formula  symmetry  functional  magnetization M [μ_B/atom]
CrTi3P6O24  R3  HSE06  0.0
Ti5Ge2N8  Cmmm  r2SCAN  0.0